DFT results

r2SCAN predicts that a (010)-oriented Ag₂SiTe₃ surface [Cmc2₁] (7.6 Å film) has an ionization energy of 5.4 eV.

PBEsol predicts that a (110)-cut slab of CsSnS₃ (about 7 Å thick, with Te for the outermost S) has an ionization energy of 5.0 eV.